| compound | symmetry | functional | ρ_calc [g cm⁻³] | energy relative to competing phases [meV/atom] | E_coh [eV/atom] |
|---|---|---|---|---|---|
| rubidium barium molybdenum oxide Rb₂BaMo₂O₈ | R-3m, rhombohedral | r2SCAN meta-GGA | 4.41 | -7 | 5.39 |